We ran rev-vdW-DF2 on SiH2I adsorbed on Si-terminated MnP-type RhSi(011) (axes b < a < c) precovered with 12.6 Si per nm² (1.58 nm² cell) (remark: the search may have missed a lower arrangement of the layer) and found that its shortest bond from adsorbate Si to surface Si is 2.35 Å, its longest Si-H bond length within the adsorbate is 1.50 Å and its Si-I bond length within the adsorbate is 2.48 Å.

When SiH₂CH₃ adsorbed on (111)-oriented NiSi with Ni/Si termination after predeposition of 2.6 Si atoms/nm² (1.16 nm² of surface per periodic cell) is calculated with rev-vdW-DF2, the shortest bond from adsorbate Si to surface Si is 2.36 Å, the C-H bond length within the adsorbate is 1.10 Å, the C-Si bond length within the adsorbate is 1.88 Å and the Si-H bond length within the adsorbate is 1.50 Å.

We ran rev-vdW-DF2 on atomic Si adsorbed on Si-terminated Mo3Si(110) precovered with 8.9 Si per nm² (1.35 nm² of surface per periodic cell) and found that its shortest bond from adsorbate Si to surface Si is 2.34 Å and its shortest bond from adsorbate Si to surface Mo is 3.12 Å.